Compound; Space group; Case; Method; Remark; Result
MgBeSn2As4; No. 82; Al at the Be position (AlBe), optimal growth conditions for forming the defect; r2SCAN+rVV10 with HSE06 band edges; -; "formation energy (charge +1, Fermi level at VBM) -0.58 eV; formation energy (charge 0, Fermi level at VBM) 0.67 eV"
KDyS2; No. 166; Pr at the Dy position (PrDy), optimal growth conditions for forming the defect; r2SCAN+rVV10 with HSE06 band edges; -; formation energy (charge 0, Fermi level at VBM) 0.10 eV
Sc3Ga5O12; No. 230; antisite Ga on the Sc sublattice (GaSc), optimal growth conditions for forming the defect; r2SCAN with HSE06 band edges; -; formation energy (charge -2, Fermi level at VBM) 10.38 eV
CuAuSe4; No. 11; N at the Se position (NSe), 2e site at (0.57, 0.25, 0.63), most favorable growth conditions for the defect; r2SCAN with HSE06 band edges; -; "formation energy (charge 0, Fermi level at VBM) 3.83 eV; formation energy (charge -1, Fermi level at VBM) 3.94 eV"
half-Heusler DyNiBi; -; Dy vacancy (VDy), optimal growth conditions for forming the defect; r2SCAN with HSE06 band edges; further charges may be stable; "formation energy (charge -2, Fermi level at VBM) 1.92 eV; formation energy (charge -3, Fermi level at VBM) 2.03 eV"
cubic Y2O3; No. 206; C at the O position (CO), optimal growth conditions for forming the defect; r2SCAN with HSE06 band edges; further charges may be stable; "formation energy (charge +4, Fermi level at VBM) -7.23 eV; formation energy (charge +3, Fermi level at VBM) -4.81 eV; formation energy (charge +2, Fermi level at VBM) -2.39 eV; formation energy (charge +1, Fermi level at VBM) 0.69 eV; formation energy (charge 0, Fermi level at VBM) 3.55 eV; formation energy (charge -1, Fermi level at VBM) 6.97 eV"
Lu2Si2O7; C2/m; interstitial O, in the growth that favours it most; r2SCAN with HSE06 band edges; further charges may be stable; "formation energy (charge +2, Fermi level at VBM) 1.23 eV; formation energy (charge +1, Fermi level at VBM) 1.57 eV; formation energy (charge 0, Fermi level at VBM) 2.76 eV; formation energy (charge -1, Fermi level at VBM) 5.41 eV; formation energy (charge -2, Fermi level at VBM) 7.97 eV"
AgIn2PSe2; I-4m2; In vacancy, in the growth that favours it most; r2SCAN+rVV10 with HSE06 band edges; further charges may be stable; "formation energy (charge +1, Fermi level at VBM) 2.71 eV; formation energy (charge -1, Fermi level at VBM) 3.50 eV; formation energy (charge -2, Fermi level at VBM) 4.13 eV; formation energy (charge -3, Fermi level at VBM) 5.11 eV"